{"compound": "ZrCp(NMe2)3 adsorbed on α-cristobalite SiO2(101) with 4.9 F per nm²", "system": "coverage 0.61 per nm², intact", "method": "r2SCAN+rVV10", "remark": "at best metastable, as a reacted form is lower in r2SCAN+rVV10", "minimum nonbonded Zr(ads)···F(surf) distance [Å]": 3.48, "largest change in zirconium-carbon bond length on adsorption [Å]": -0.045, "largest change in zirconium-nitrogen bond length on adsorption [Å]": 0.026}